First-principles data

According to PW91, ZrIrSi3 (space group I4mm) (on the lattice of LaIrSi3) has a density of states within about 0.2 eV of the Fermi level of 0.458 states/eV per atom. According to DFT (LDA), cubic Pb (space group Im-3m, No. 229) has a density of states within about 0.2 eV of the Fermi level of 0.563 states/eV per atom and a mean Fermi velocity of 13.84 10⁵ m/s. According to LDA (VWN), L12 Pt3Sc has a density of states within about 0.2 eV of the Fermi level of 0.662 states/eV per atom and a mean Fermi velocity of 4.004 10⁵ m/s. According to r2SCAN+D3(BJ), tetragonal SnLiP (space group P4/nmm, No. 129) has a density of states within about 0.2 eV of the Fermi level of 0.428 states/eV per atom. According to DFT (r2SCAN), CsCl-type RuTi has a density of states within about 0.2 eV of the Fermi level of 0.240 states/eV per atom. At the revPBE level, trigonal NbTiC (space group P3m1, No. 156) shows a density of states within about 0.2 eV of the Fermi level of 1.037 states/eV per atom and a mean Fermi velocity of 2.464 10⁵ m/s. According to DFT (r2SCAN), β-brass (CuZn) (space group Pm-3m) has a density of states within about 0.2 eV of the Fermi level of 0.235 states/eV per atom, a mean Fermi velocity of 13.40 10⁵ m/s, a Drude plasma energy (mean over directions) of 9.890 eV and a resistivity times mean free path, ρλ (mean over directions) of 7.107 10⁻¹⁶ Ω m². According to DFT-PBEsol, tetragonal Al2GaN2As (space group I-4m2, No. 119) has a density of states within about 0.2 eV of the Fermi level of 0.153 states/eV per atom, a shear modulus (Hill average) of 56.34 GPa, a Young's modulus (Hill average) of 148.1 GPa, an elastic constant C11 of 197.1 GPa, an elastic constant C12 of 89.63 GPa and an elastic constant C13 of 111.2 GPa.